Computed values

compound; case; theory; remark; Ni 2p3/2 core-level shift with respect to the substrate line [eV]; initial-state contribution to the Ni 2p3/2 core-level shift relative to the substrate peak [eV]; core-hole screening contribution to the Ni 2p3/2 BE shift relative to the substrate signal [eV]
bare NiSi(010), in the setting Pnma, whose b is the shortest axis; "surface Ni atom (bonded to H and 4 Si, and to Si of the adsorbate; 0.2 Å above the adsorbate-free surface's top heavy atom; one of 2 alike) beside intact adsorbed trisilylamine, coverage 0.89 per nm²"; r2SCAN ΔSCF on r2SCAN+rVV10 geometries; "its lab check passed, but had no case like this; the thin slab distorts; the surface is metastable, as it has a lower form; partly dissociated, with a bond stretched by over 18%; at best metastable, as a reacted form is lower"; 0.02; -0.08; 0.10